## β-gallium sesquioxide, Fe–N complex (Fe_Ga–N_O), charge +1, spin 5/2, on the Ga site with 6 O at a mean 2.00 Å and the O site with 3 Ga at a mean 1.87 Å, about Cs symmetry, nucleus: Ga with 6 O at 1.93 to 2.07 Å, 3.07 Å from the atom with the most spin, mean of 2 alike
DD-PBE0 on HSE06 geometries results
remark: the isotropic part lacks core polarization
isotropic hyperfine parameter a(⁶⁹Ga): 3.50 MHz
anisotropic part (A∥ − a_iso)/2 of the ⁶⁹Ga hyperfine interaction: 0.71 MHz

## wurtzite GaN in P63mc, Ir on Ga's site, charge -1, spin 3/2, about C3v symmetry, nucleus: Ga with 4 N at 1.90 to 1.96 Å, 3.19 Å from the atom with the most spin, mean of 6 alike
DD-PBE0 on HSE06 geometries results
remark: the isotropic part lacks core polarization
isotropic hyperfine parameter a(⁶⁹Ga): -0.90 MHz
anisotropic part (A∥ − a_iso)/2 of the ⁶⁹Ga hyperfine interaction: 0.68 MHz

## zinc-blende gallium monophosphide, Te–H complex (Te_P–H_i), charge +1, spin 1/2, about Cs symmetry, nucleus: Ga with 4 P at 2.34 to 2.38 Å and 1 H at 2.56 Å, 3.92 Å from the atom with the most spin, mean of 2 alike
PBEsol on HSE06 geometries results
remark: this charge is never the stable one; the isotropic part lacks core polarization
isotropic hyperfine parameter a(⁶⁹Ga): 227 MHz
anisotropic part (A∥ − a_iso)/2 of the ⁶⁹Ga hyperfine interaction: 7.35 MHz